Task: estimate the PET-OMat-S (machine-learned potential) result for Ti6WIr5 (Cmmm).
Answer: bulk modulus 213 GPa

Q: What does rev-vdW-DF2 give for BaAg4As2 (P42/mnm)?
A: The density of states within about 0.4 eV of the Fermi level is 0.257 states/eV per atom.

Task: estimate the HSE06 result for the Rh2B(010) surface (Pnma) (thickness t = 5.7 Å).
Answer: density of states within about 0.2 eV of the Fermi level 0.407 states/eV per atom

Task: estimate the HSE06 result for HfNbTi2O8 (Cmmm) (remark: doubtful: it includes the strain energy of another functional's geometry).
Answer: formation energy -3.12 eV/atom

Q: What does HSE06 give for a neutral Al vacancy (next to 4 Al, 4 Cu and 4 Pt) in Pt3Cu2Al3 (P4mm) (32-atom cell)?
A: The density of states within about 0.4 eV of the Fermi level is 0.292 states/eV per atom.

Q: What does r2SCAN give for K2NaSbCl6 (R3)?
A: The calculated widest gap near the Fermi level is 3.664 eV and the calculated gap between filled and empty levels is 3.664 eV.

Task: estimate the PET-OMat-S (machine-learned potential) result for Ga_Al in fluorite-type purple plague (site fraction 1/16).
Answer: substitution energy 0.33 eV

Task: estimate the MACE-MPA-0 (machine-learned potential) result for B_C in HfTaCN (P3m1) (site fraction 1/9).
Answer: substitution energy 0.80 eV

Task: estimate the HSE06 result for Cs3GeF7 (P4/mbm).
Answer: calculated widest gap near the Fermi level 6.924 eV and calculated gap between filled and empty levels 6.924 eV

Task: estimate the PBEsol result for the (010) surface of Cd4HgSeTe4 (Cm) (4.5 Å film).
Answer: electron affinity 3.54 eV

Q: What does LDA give for the (11-20) surface of KBiSTe (R3m) (6.4 Å film) (remark: doubtful: it includes the strain energy of another functional's geometry)?
A: The surface energy is 0.64 J/m2.

Q: What does BEEF-vdW give for neutral Ba_i in Ba2Mg4Sn3Sb (P-4m2) (30-atom supercell)?
A: The density of states within about 0.4 eV of the Fermi level is 0.227 states/eV per atom.